Calculated properties

r2SCAN+rVV10 gives a free-standing cubic (P-43m) ZrO2(111) slab with 5 cation layers (at -6% biaxial strain, bare, held to its symmetry) (remark: not checked against measurements; keeps its phase only while its symmetry is held) an interlayer spacing between cation layers 1 and 2 (numbered from the positively polarized surface) of 3.184 Å, an interlayer spacing between cation layers 2 and 3 (numbered from the positively polarized surface) of 3.269 Å, an interlayer spacing between cation layers 3 and 4 (numbered from the positively polarized surface) of 3.262 Å and an interlayer spacing between cation layers 4 and 5 (numbered from the positively polarized surface) of 3.259 Å.
r2SCAN+rVV10 predicts that a free-standing cubic (P-43m) HfO2(111) slab with 5 cation layers (F substituted for O at 2 F per O, 2 O replaced per 44 Å² on each face) (remark: not checked against measurements; the film left that phase as it relaxed, and what it became depends on the search) has an interlayer spacing between cation layers 1 and 2 (numbered from the surface, averaged over both faces) of 3.114 Å and an interlayer spacing between cation layers 2 and 3 (numbered from the surface, averaged over both faces) of 3.113 Å.
r2SCAN+rVV10 predicts that a freestanding Hf0.5Zr0.5O2 membrane with (010) faces and 6 cation layers, derived from the polar oIII polymorph (Pca2_1) (polarization along the c axis, alternating Hf/Zr layers, coverage of 2 H2O per 27 Å² on each surface) (remark: not checked against measurements) has an interlayer spacing between cation layers 1 and 2 (numbered from the surface, averaged over both faces) of 2.311 Å, an interlayer spacing between cation layers 2 and 3 (numbered from the surface, averaged over both faces) of 2.694 Å and an interlayer spacing between cation layers 3 and 4 (numbered from the surface, averaged over both faces) of 2.335 Å.